First-principles data

r²SCAN predicts that the (10-10) Zr<sub>5</sub>Sn<sub>3</sub>B surface (space group P6<sub>3</sub>/mcm) (top layer Sn, then Zr) has an isotropic surface stress f (tensile positive) of 2.7 N/m.

r²SCAN predicts that the (001) Sr<sub>2</sub>CuFeO<sub>3</sub>S surface (space group P4/nmm) (top layer O, then Sr) has an isotropic surface stress f (tensile positive) of 1.4 N/m.

r²SCAN gives the (103) LaRh<sub>5</sub>Si<sub>2</sub> surface (space group Immm) (top layer Si, then 2 Rh) an isotropic surface stress f (tensile positive) of 1.5 N/m.

r²SCAN gives the (100) LaMgZn<sub>2</sub> surface (space group Fm-3m) (top layer a half layer of Zn, then LaMg) an isotropic surface stress f (tensile positive) of 0.9 N/m.

r²SCAN predicts that the (10-12) TiCr<sub>2</sub>AlC<sub>2</sub> surface (space group P6<sub>3</sub>/mmc) (top layer Cr, then a half layer of Al<sub>2</sub>C<sub>2</sub>, Cr, C and 2 Ti) has an isotropic surface stress f (tensile positive) of 1.8 N/m.

r²SCAN gives the (001) surface of La3Ni4P4O2 (space group I4/mmm) (ending in half a plane of O over La) an isotropic surface stress f (tensile positive) of 2.5 N/m.

r²SCAN predicts that the (111) ThOs<sub>2</sub>B<sub>2</sub> surface (space group Fddd) (top layer Th, then B) has an isotropic surface stress f (tensile positive) of 2.5 N/m.

r²SCAN predicts that the (100) surface of MgMo2Si2 (space group P4/mbm) (ending in half a plane of Mg over Si) has an isotropic surface stress f (tensile positive) of 2.6 N/m.

r2SCAN+rVV10 gives the (101) BaSc<sub>2</sub>Bi<sub>2</sub>S surface (space group P4/mmm) (top layer a half layer of ScS, then Bi) an isotropic surface stress f (tensile positive) of 1.3 N/m.

r²SCAN gives the (11-20) Ag<sub>6</sub>CoF<sub>12</sub> surface (space group R-3) (top layer Ag, then F) an isotropic surface stress f (tensile positive) of 0.4 N/m.

r²SCAN predicts that the (0001) BaAu<sub>2</sub> surface (space group P6/mmm) (top layer a half layer of Au, then Ba) has an isotropic surface stress f (tensile positive) of -0.1 N/m.

r²SCAN gives the (01-12) V<sub>3</sub>Cr<sub>3</sub>Ga<sub>2</sub> surface (space group R32) (top layer a half layer of Ga, then VCr) an isotropic surface stress f (tensile positive) of 1.3 N/m.